Within GGA-PBEsol, Fe5Co [Cmmm] (remark: without LO-TO splitting) is found to have a highest-frequency Γ mode without LO–TO splitting of 331 1/cm.
Within PET-MAD-S 1.6 (machine-learned potential), MgZn2Te3 [Pmn21] is found to have a lattice thermal conductivity (κxx + κyy + κzz)/3 at 300 K of 13.80 W/(m·K) and an average κL at 300 K (isotopically pure) of 14.30 W/(m·K).
Ca2AuB [R3m] was studied in GGA-PBEsol, where its electron-phonon resistivity at 300 K equals 29.0 μΩ-cm.
Pb4Zn2Se5Te [P-3m1] was studied in BEEF-vdW, where its ΔHf equals -0.47 eV/atom.
CaInAlCl6 [P312] was studied in HISS, where its me* equals 0.88 mₑ.
ZrMnCoGe [F-43m] was studied in PET-OMat-S (machine-learned potential), where its Hill shear modulus equals 88.01 GPa, its E_VRH equals 228.1 GPa, its elastic constant C11 equals 331.6 GPa, its elastic constant C12 equals 113.6 GPa, its elastic constant C44 equals 76.26 GPa and its ν (Hill average) equals 0.296.
Within r2SCAN meta-GGA, Ba2OBrI [C2/m] is found to have a ΔHf of -2.64 eV/atom.
Within r2SCAN meta-GGA, delta-Al3Ni2 [P-3m1] (uniaxial strain ∥ [11-20]: -3%, transverse dimensions constant) (remark: without LO-TO splitting) is found to have a highest-frequency Γ mode without LO–TO splitting of 407 1/cm.
Rh4S3OCl4 [P3m1] was studied in HSE06 hybrid DFT (remark: doubtful: it includes the strain energy of another functional's geometry), where its ΔHf equals -0.70 eV/atom.
GaAlB2N4 [Amm2] was studied in r2SCAN meta-GGA, where its lattice parameter along the a axis equals 2.813 angstrom, its unit cell dimension b equals 5.621 angstrom, its c-axis length equals 8.345 angstrom, its crystallographic density Dx equals 4.389 g/cm³, its average nearest-neighbor distance equals 1.696 angstrom and its shortest Al–neighbor distance in the first coordination shell equals 1.845 angstrom.
Within GGA-PBEsol, BeZn3Te4 [I-42m] (biaxial ε∥ = +1%, (001) plane) is found to have an ε(0) of 10.9.
Within optB88-vdW, HfMnGe [P-62m] is found to have a D(E) averaged from about 0.4 eV below to about 0.4 eV above EF of 0.729 states/eV per atom, a spin polarization ratio near the Fermi energy of -11.44 % and a largest local magnetic moment (spin contribution) of 2.705 Bohr magnetons.
Within GGA-PBEsol, PbTaO3 [Pm-3m] is found to have a mean atomic volume of 13.2 Å^3/atom.
Within GGA-PBEsol, MgZn3Se2Te2 [P3m1] (cell parameters taken from CdZn3Se2Te2) is found to have a theoretical Eg^dir of 0.384 eV.
Within GGA-PBEsol, Au4Pd3 [I4/mmm] (on the lattice of Au4Cu3) is found to have an average nearest-neighbor distance of 2.656 angstrom and a d_avg (Pd site to first-shell neighbours) of 2.771 angstrom.
Ga3Al2N3P2 [R3m] was studied in HISS, where its mean atomic volume equals 14.1 Å^3/atom.
Within PET-OMat-S (machine-learned potential), KCd2GaSe4 [I-4] (remark: without LO-TO splitting) is found to have a highest-frequency Γ mode without LO–TO splitting of 212 1/cm.
Within GGA-PBEsol, Mg3Hf2TiIr3Al3 [Imm2] (biaxial ε∥ = -0.75%, (001) plane) is found to have an E(ε) − E(0) of 0.869 meV atom⁻¹ and an average in-plane stress (tensile positive) of -1.185 GPa.
Within PET-MAD-S 1.6+D3(BJ) (machine-learned potential), NaPbSb [P63mc] is found to have an incompressibility of 25 GPa.
Within Stillinger-Weber (force field), Cd4ZnHgSe6 [P1] is found to have an isotropic aggregate VS of 2.176 km s⁻¹ and a ΘD (elastic) of 240.9 K.
Within HSE06 hybrid DFT, Cs3RbPd2Te3Se [P1] is found to have a theoretical band gap Eg of 1.40 eV.
Within GGA-PBEsol, Na2SnMg2Te4 [C2/m] is found to have a ΔHf of -0.69 eV/atom.
Within HSE06+D3(BJ), VZr2Se5S [Cm] is found to have a ΔHf of -1.32 eV/atom.
Within PET-OMat-S (machine-learned potential), SnGe4C7 [P3m1] is found to have a mean atomic volume of 11.6 Å^3/atom.
Within r2SCAN meta-GGA, MgCdHgS3 [Imm2] is found to have an ε(0) of 11.3.
B19 TiPt [Pmma] (+2% biaxial strain in the (001) plane, other dimensions held) was studied in SCAN+rVV10, where its D(E) averaged from about 0.2 eV below to about 0.2 eV above EF equals 0.830 states/eV per atom, its average vF equals 3.564 10⁵ m/s, its E(ε) − E(0) equals 19.83 meV atom⁻¹ and its average in-plane stress (tensile positive) equals 9.670 GPa.
Sc3Ru2Tl [P4/mmm] was studied in HISS, where its D(E) averaged from about 0.4 eV below to about 0.4 eV above EF equals 0.310 states/eV per atom.
ZrScPd4Zn6 [I4mm] was studied in AM05 (remark: doubtful: it includes the strain energy of another functional's geometry), where its ΔHf equals -0.45 eV/atom.
Within r2SCAN meta-GGA, Ag2ZnPbS4 [I-4] is found to have a lattice parameter along the a axis of 5.838 angstrom, a c-axis length of 11.13 angstrom, a crystallographic density Dx of 5.396 g/cm³, an average nearest-neighbor distance of 2.414 angstrom, a shortest Ag–neighbor distance in the first coordination shell of 2.544 angstrom and a first-shell Ag bond distance (max.) of 2.547 angstrom.
copper germanium telluride [P31m] was studied in r2SCAN meta-GGA, where its crystallographic density Dx equals 5.971 g/cm³, its average nearest-neighbor distance equals 2.562 angstrom, its lattice parameter along the a axis equals 7.323 angstrom, its c-axis length equals 6.977 angstrom and its average Te-site bond length (4 nearest neighbors) equals 2.605 angstrom. In experiments on Cu2GeTe3 (tetragonal), the density is 5.95 g/cm³ (experimental, not X-ray).
Within PET-MAD-S 1.6 (machine-learned potential), MgZn2CdTe4 [Pm] is found to have a mean atomic volume of 31.3 Å^3/atom.
NiAlGa [Amm2] (cell parameters taken from NiZnGa) was studied in PET-OMat-S (machine-learned potential) (remark: without LO-TO splitting), where its highest-frequency Γ mode without LO–TO splitting equals 374 1/cm.